Calculated properties

r2SCAN on HSE06 geometries predicts that tungsten replacing aluminum in AlN (charge +1, spin 1, about C3v symmetry, nucleus: N with 4 Al at 1.91 to 1.99 Å and 1 W at 2.72 Å, 2.72 Å from the atom with the most spin) has a quadrupole coupling eQVzz/h of ¹⁴N of 0.97 MHz and a net spin on the atom (in its Voronoi cell) of 0.012 electrons.